Computed values

According to HSE06, monoclinic lithium metatitanate has a calculated band gap of 4.8 eV. According to r²SCAN, DyMoO4Br (P-1, triclinic) (remark: 4f levels left out) has a calculated band gap of 2.2 eV. At the PBE0 level, PbTaF7 (P21/m) shows a calculated band gap of 7.8 eV. At the evGW0 level, AlGeO3 (P-31m, trigonal) shows a calculated band gap of 6.5 eV. As measured, SiO2 (phase not stated) has a band gap of 9.0 eV (indirect). According to HSE06, keatite silicon(IV) oxide has a calculated band gap of 7.6 eV. At the HSE06 level, FeZrF6 (R-3, rhombohedral) shows a calculated band gap of 3.8 eV. At the r²SCAN level, Zr3Sb (I-4) shows a calculated band gap of 0.0 eV. Measurements on V2O5 (Pmmn) find a band gap of 2.3 eV. According to HSE06, β-vanadia has a calculated band gap of 2.9 eV. According to HSE06, CrPTe3 (C2/m) has a calculated band gap of 0.3 eV. At the GW (G₀W₀@r²SCAN) level, Co2Sn3Te3 (R-3, rhombohedral) (start: r²SCAN) shows a calculated band gap of 1.0 eV. At the HSE06 level, Ca2CuAlSe4 (I-42m, tetragonal) shows a calculated band gap of 2.4 eV. Experimentally, Tl2SiSe3 (phase not stated) has a band gap of 2.1 eV. According to HSE06, Tl2SiSe3 (P-1, triclinic) has a calculated band gap of 2.0 eV.